Task: estimate the MACE-MPA-0 (machine-learned potential) result for rhombohedral PtNi3Cu3Al (R3m) (remark: without LO-TO splitting).
Answer: highest zone-center phonon 327 cm-1

Task: estimate the PET-OMAD-S+D3(BJ) (machine-learned potential) result for monoclinic perfluoromethane (C2/c) (under 2 GPa pressure) (remark: without LO-TO splitting).
Answer: highest zone-center phonon 1264 cm-1

Q: What does MACE-MPA-0 (machine-learned potential) give for V3NbMn4 (Pmmm) (remark: without LO-TO splitting)?
A: The highest zone-center phonon is 311 cm-1.

Q: What does PET-OMAD-S+D3(BJ) (machine-learned potential) give for trigonal In3PAsSb (P3m1) (remark: without LO-TO splitting)?
A: The highest zone-center phonon is 320 cm-1.

Q: What does PBEsol give for CdGaBiSe (R3m) (remark: without LO-TO splitting)?
A: The highest zone-center phonon is 216 cm-1.

Q: What does PBEsol give for orthorhombic SnZnSSe (Pmmn) (remark: without LO-TO splitting)?
A: The highest zone-center phonon is 216 cm-1.

Q: What does PBEsol give for tetragonal CdZnS2 (P-4m2) (biaxial ε∥ = -1.6%, (110) plane) (remark: without LO-TO splitting)?
A: The highest zone-center phonon is 316 cm-1.

Q: What does r²SCAN give for AlB2-type chromium diboride (P6/mmm) (biaxial ε∥ = +1.5%, (0001) plane) (remark: doubtful; without LO-TO splitting)?
A: The highest zone-center phonon is 832 cm-1.